Crystal; System; Theory; Remark; Result
amorphous InGaZnO4 of low density (5.53 g/cm³); "O atom (neighbours Ga at 1.91 Å (which has 5 O), In at 2.22 Å (5 O), In at 2.24 Å (5 O), In at 2.26 Å (5 O); 2.45 Å from the defect) at an O vacancy holding one H (charge +1; as H on metal; the missing O was bonded to 3 In and 1 Ga; nearest metals Ga at 1.9 Å, In at 2.5 Å, In at 2.5 Å, In at 2.6 Å and Ga at 3.3 Å)"; r2SCAN ΔSCF; "not checked against measurements; a learned potential made the glass; without the cell's charged background, about 0.2 eV higher per unit of positive charge"; O 1s binding energy relative to the average for oxygen in the defect-free film 0.39 eV
surface of dried amorphous SiO2, with exposed Si atoms under strain and 1.4 free OH per square nanometre; O atom (bonded to C, and to Si of the surface) of intact adsorbed benzaldehyde, coverage 0.69 per nm²; PBEsol ΔSCF on r2SCAN+rVV10 geometries; "not checked against measurements; one small patch, and a learned potential made the glass; the surface is metastable, as it has a lower form; at best metastable, as a reacted form is lower"; core-level O 1s binding-energy shift (relative to O bonded to C in gaseous benzaldehyde) 1.86 eV